Computed values

Within r²SCAN, Ni₂Cu₂Al [No. 139] (ε_biax = +2% in the (001) plane) (remark: without LO-TO splitting) is found to have a highest Γ-point phonon frequency of 330 cm^-1.